Computed values

## TaCr4C5 [R-3m], spins alternating (11-20) planes
PBEsol results
remark: doubtful
max. atomic spin moment ms: 0.664 μB
energy referenced to the state obtained from a ferromagnetic (FM) initial guess: 23.76 meV per Cr atom

## monoclinic Al4As6Ga3P [Cm]
PET-MAD-S 1.6 (machine-learned potential) results
bulk modulus B: 68 GPa

## tetragonal Al5Cu [P4/mmm]
PBEsol results
mean atomic volume: 15.2 Å^3/atom

## Ti2Mo2CN [I-4m2], +2.4% biaxial strain in the (100) plane, other dimensions held
PBE results
mean distance to the closest neighbouring atom: 2.039 Å
shortest N nearest-neighbour distance: 2.059 Å
longest N bond length in the first coordination shell: 2.175 Å